DFT results

rev-vdW-DF2 predicts that CH$_3$N adsorbed on the Al-terminated Ni$_2$Al$_3$(10$\bar{1}$1) surface has a smallest bond length between N of the adsorbate and Al of the surface of 1.95 Å, a C-H bond length of the adsorbed species of 1.10 Å and a C-N bond length of the adsorbed species of 1.49 Å.